{"compound": "gas-phase reaction Pd(mmp)2 → Pd(mmp) + mmp", "system": "mmp: 1-methoxy-2-methyl-2-propoxo", "method": "a collision-limit estimate on CCSD(T)//PBE0-D3(BJ)", "remark": "not checked against measurements", "log10 of an upper bound on the high-pressure rate constant in s⁻¹ at 200 °C": -16.6, "log10 of an upper bound on the high-pressure rate constant in s⁻¹ at 300 °C": -9.8, "log10 of an upper bound on the high-pressure rate constant in s⁻¹ at 400 °C": -5.0}
{"compound": "anatase-type TiO2 with Hf occupying 1 of the Ti sites in 8 formula units", "system": "(101) film at -2% biaxial strain, space group Cm", "method": "PBEsol", "remark": "not checked against measurements", "ω_min of the optical phonons at Γ (24-atom cell, nonanalytic term excluded) [cm⁻¹]": 53, "maximum zone-center optical frequency ω_max for the 24-atom cell excluding LO-TO splitting [cm⁻¹]": 860}
{"compound": "amorphous SiO2 with 4.1 OH per nm²", "system": "reaction O-H* + InMe3 → O-InMe2* + CH4 (InMe3 = trimethylindium) at a full inhibitor layer of (dimethylamino)trimethylsilane (bound by SiMe3(NMe2) + H* → SiC3H9* + C2H7N; 2.8 per nm²), less one molecule per cell,, 1.45 nm² cell", "method": "ωB97M-V//r2SCAN+rVV10", "remark": "not checked against measurements; one patch of a glass that a learned potential made; the slab has a lower form", "saddle-point energy relative to the isolated reactants [eV]": 0.07, "activation energy from the adsorbed state [eV]": 0.81, "shift of the transition-state energy by the inhibitor, inhibited less uninhibited surface, each at its best site [eV]": 0.48, "adsorbed-product state energy with respect to the isolated reactants [eV]": -1.76, "reaction energy from the separated reactants to the separated products [eV]": -1.55}
{"compound": "amorphous In-Ga-Zn oxide (In:Ga:Zn = 1:1:4)", "system": "O atom (neighbours Ga at 1.81 Å (which has 4 O), Zn at 1.94 Å (4 O), Ga at 1.98 Å (4 O); 2.94 Å from the defect) at an O vacancy (charge 0; the missing O was bonded to 1 In, 1 Ga and 2 Zn; nearest metals Ga at 1.6 Å, Zn at 1.7 Å, In at 2.4 Å, Zn at 2.6 Å and Zn at 3.3 Å)", "method": "r2SCAN with half a core hole", "remark": "such values missed their lab check; a learned potential made the glass", "O K-edge NEXAFS onset shift referenced to the same atom without the defect [eV]": -0.78, "O K-edge XAS spectral centroid relative to that of the same atom in the absence of the defect [eV]": -0.15}
{"compound": "H2O* + F* → HF* + OH* on Mo(110) predosed to 10.7 F per nm²", "system": "1.12 nm² cell", "method": "harmonic transition-state theory on rev-vdW-DF2", "remark": "this method missed its lab check on clean surfaces' barriers; an adsorbed state may be short-lived; the layer has a lower arrangement that the search missed; the layer rearranges into a higher form than its reference, and a lower one may exist", "base-10 logarithm of the per-site reverse rate constant in s⁻¹ at 300 °C and unit coverages": 10.0}
{"compound": "In-Ga-Zn oxide (amorphous, 10:1:1 metal atomic ratio)", "system": "metal atom (of those within 4 Å) whose 1s level changes most at interstitial H (charge +1)", "method": "HSE06 ΔSCF on r2SCAN geometries", "remark": "not checked against measurements; a learned potential made the glass; some sites aren't minima in HSE06; some sites include a lasting rearrangement of the glass", "1σ spread of the In 3d core-level binding-energy shift over 10 sites where that atom is In [eV]": 0.27}
{"compound": "a-Si3N4 surface model with 4.3 NH2 sites and 4.3 NH sites per nm²", "system": "etch step (*N)3SiF + HF(g) + H2O(g) → (*N)2SiF2 + *NH + H2O(g) (HF breaking the Si-N back bond, with H2O as the proton's relay), at the Si that starts bonded to F at 1.61, N at 1.74, N at 1.74 and N at 1.75 Å, whose 1.74 Å bond breaks, 1.16 nm² cell", "method": "HSE06-D3(BJ)//r2SCAN+rVV10", "remark": "not checked against measurements; one patch of a glass that a learned potential made; one site of one small amorphous model; the surface is metastable, as it has a lower form", "coadsorption energy E_coads of both reactant molecules (negative = bound) [eV]": -1.21}
{"compound": "In-Ga-Zn oxide (amorphous, 5:1:3 metal atomic ratio)", "system": "O atom (bonded to 2 In and 1 Zn; to 3 In and 1 Zn without the defect; 3.30 Å from the defect) at an O vacancy (charge +2; the missing O was bonded to 3 In and 1 Zn; nearest metals Zn at 2.1 Å, In at 2.5 Å, In at 2.8 Å, In at 2.9 Å and Zn at 3.2 Å)", "method": "r2SCAN", "remark": "such values missed their lab check; a learned potential made the glass; includes a lasting rearrangement of the glass", "¹⁷O C_Q [MHz]": 4.81, "asymmetry parameter of the nuclear quadrupole interaction": 0.74}